First-principles data

NaKTaNbO6 (space group R3)
functional: LDA+U
electron effective mass: 0.53 m_e

Mg6O5S (space group P2/m)
functional: LDA
remark: doubtful: it includes the strain energy of another functional's geometry
formation energy: -2.8 eV/atom